Simulation summary

## nickel palladium silicide (Ni3PdSi4) [I4mm]
SevenNet-0 (machine-learned potential) results
remark: doubtful: the cell and its end members may not have kept one structure
ΔE_mix vs. Pmmn NiSi and Pmmn PdSi: 29.39 meV atom⁻¹